Computed values

4H-SiC, Au_C defect, polytype 4H, site C_h, q = +1, carrier scattering excluded, direction-averaged by PBEsol (partly with r2SCAN force constants) + T-matrix and Boltzmann transport (remark: the same calculation in r2SCAN missed its lab check on dopants that give free carriers; the defect's scattering is probably a little low; from a small supercell, whose images affect the defect strongly) => κ_lat(300 K) at a defect concentration of 1×10¹⁷ cm⁻³ 416 W/mK, phonon heat conductivity for 1 × 10¹⁸ defects per cubic centimetre at 300 K 384 W/mK, phonon thermal conductivity at 300 K and a defect density of 1 × 10¹⁹ cm⁻³ 253 W/mK, κ_latt(300 K) at a defect concentration of 1×10²⁰ cm⁻³ 81.8 W/mK